Crystal; Space group; Theory; Remark; Mixing energy relative to Sr2HgGe and Ca2HgGe in the Fm-3m structure [meV/atom]
tetragonal SrCaHgGe; I-4m2, no. 119; DFT-LDA; doubtful: it includes the strain energy of another functional's geometry; 11.88